{"formula": "In5N2PAs2", "sg": "R3m", "xc": "LDA", "calculated energy band gap [eV]": 0.00}
{"formula": "RuRh2Ga3", "sg": "P-3m1", "case": "(10-10) face, 3.7 Å thin film", "xc": "HSE06", "calculated energy band gap [eV]": 0.00}
{"formula": "MoRh2Zn", "sg": "P4/mmm", "case": "(110) surface, 3.9 Å film", "xc": "HSE06", "calculated energy band gap [eV]": 0.00}
{"formula": "PtNiSb4", "sg": "P2/m", "case": "(110) face, 6.3 Å thin film", "xc": "r2SCAN", "calculated energy band gap [eV]": 0.17}